[r²SCAN] Hf3NiO [Cmcm]: net magnetic moment = 0.00 μB per atom
[r²SCAN] Mn2GaB2 [Cmmm]: net magnetic moment = 0.00 μB per atom
[HSE] AsN9 [P21/c]: net magnetic moment = 0.00 μB per atom
[r²SCAN] ScAg5 [C2/m]: net magnetic moment = 0.00 μB per atom
[r2SCAN+rVV10] TlSe-type TlInSe2: net magnetic moment = 0.00 μB per atom
[r²SCAN] Pt7Ga [Fm-3m]: net magnetic moment = 0.00 μB per atom
[r²SCAN] K2NiP2 [Cmcm]: net magnetic moment = 0.00 μB per atom
[r²SCAN] Sc2Pt3Si2 [Pbam]: net magnetic moment = 0.00 μB per atom
[r²SCAN] Sc6Ni2Al [Immm]: net magnetic moment = 0.00 μB per atom
[r2SCAN+rVV10] β-NaFeO2-type CdGeN2: net magnetic moment = 0.00 μB per atom
[r2SCAN+U] Ca6AlCr3Si6O24 [C2/c]: net magnetic moment = 0.07 μB per atom
[r2SCAN+rVV10] Y3As2Te [Immm]: net magnetic moment = 0.00 μB per atom
[r2SCAN+rVV10] RbSr2BiO5 [Immm]: net magnetic moment = 0.00 μB per atom
[r2SCAN+D4] AlGeTe3 [R-3]: net magnetic moment = 0.00 μB per atom
[r2SCAN+U] Ba3Fe2TiO8 [Ama2]: net magnetic moment = 0.00 μB per atom
[r²SCAN] Y3GaS6 [R3]: net magnetic moment = 0.00 μB per atom